DFT results

rev-vdW-DF2 run on the reaction IrCp(CO)2* → IrCp(CO)* + CO* on Ir(211) precovered with 7.7 CO per nm², 1.82 nm² cell (remark: this method missed its lab check on clean surfaces' barriers; an adsorbate's ring lies on the surface, and has nearly left its metal; an adsorbed state may be short-lived) finished: activation barrier from the adsorbed reactant = 0.08 eV
optB88-vdW//rev-vdW-DF2 run on the reaction Ru(cyclo[CH2CHCHCHCHCH])(cymene)* → Ru(cymene)* + cyclo[CH2CHCHCHCHCH]* on Ru(10-11), cymene: p-cymene (remark: the same calculation in rev-vdW-DF2 missed its lab check; an adsorbate's ring lies on the surface, and has nearly left its metal; only an estimate, as no saddle converged) finished: activation barrier from the adsorbed reactant = 0.07 eV
r2SCAN+rVV10//rev-vdW-DF2 run on reaction Rh(MeCp)(chd)* → Rh(chd)* + (MeCp)* on Rh(211) precovered with 11.2 H per nm², 1.78 nm² cell, chd: 1,3-cyclohexadiene (remark: the same calculation in rev-vdW-DF2 missed its lab check on clean surfaces' barriers; an adsorbate's ring lies on the surface, and has nearly left its metal; the slab's lower magnetic state isn't used) finished: activation barrier from the adsorbed reactant = 0.29 eV